First-principles data

Q: What does rev-vdW-DF2 give for an ordered monolayer of the sulfonic acid C18H38O3S (R-SO3H → RSO3* + ½ H2, R = octadecyl) on pristine (100) facet of Cu (5.26 molecules per nm², 2 per cell) (remark: not checked against measurements)?
A: The reaction energy per molecule (from the uncoated surface and the gas, negative if favourable) is -2.73 eV, the reaction energy per area (from the uncoated surface and the gas, negative if favourable) is -14.3 eV/nm² and the work function of the uncoated surface is 4.82 eV.